DFT results

With RPBE//r2SCAN+rVV10, we obtain for the etch step (*O)SiF3 + HF(g) → *OH + SiF4(g) (HF breaking the last Si-O back bond; once the site has reacted with 2 HF) on OH-terminated a-SiO$_2$, 4.1 OH/nm² (starting geometry around one Si atom: Si-F bonds of 1.56, 1.57 and 1.57 Å, Si-O bond of 1.60 Å, in a cell of 1.45 nm²) (remark: r2SCAN+rVV10 missed its lab check on barriers; a lower path may exist; one patch of a glass that a learned potential made; one site of one small amorphous model; the surface is metastable, as it has a lower form) an activation barrier (from the adsorbed state) of 1.38 eV, a transition-state energy (relative to the separated reactants) of 1.12 eV and a reverse barrier (from the adsorbed products) of 1.42 eV. With HSE06-D3(BJ)//r2SCAN+rVV10, we obtain for the reaction SiHCl(g) + H* → SiH2Cl* (insertion in a surface bond) at a surface Si atom on H-covered Si(001)-2×1 (2.36 nm² simulation cell) (remark: not checked against measurements) an activation barrier (from the adsorbed state) of 0.29 eV, a transition-state energy (relative to the separated reactants) of -0.86 eV and a reverse barrier of 1.75 eV. With RPBE//r2SCAN+rVV10, we obtain for the reaction Br* + H* → HBr(g) (recombinative desorption) at two neighbouring rebonded atoms at a step's foot (Si-Br and Ge-H) on otherwise Cl-saturated Si(001)(2×1) containing rebonded SB steps (4.73 nm² simulation cell) (remark: r2SCAN+rVV10 missed its lab check on barriers; the saddle may be that of another motion) an activation barrier of 2.06 eV, a reverse barrier (from the adsorbed products) of 0.06 eV and an overall barrier (largest rise from any state to a later one, desorption included) of 2.34 eV. With HSE06-D3(BJ)//r2SCAN+rVV10, we obtain for the reaction N-SiH2Cl* + NH3 → N-SiH2(NH2)* + HCl (co-reactant's ligand exchange; following N-H* + SiH2Cl2 → N-SiH2Cl* + HCl; the grafted Si is bonded to one NH of the surface) on β-Si$_3$N$_4$(0001), surface coverage 6.0 NH$_2$ nm⁻² and 6.0 NH nm⁻² (1.50 nm² simulation cell) (remark: r2SCAN+rVV10 missed its lab check on barriers) an activation barrier (from the adsorbed state) of 0.51 eV, a transition-state energy (relative to the separated reactants) of 0.20 eV, a reverse barrier (from an intermediate) of 0.30 eV and an overall barrier (largest rise from any state to a later one, desorption included) of 0.95 eV.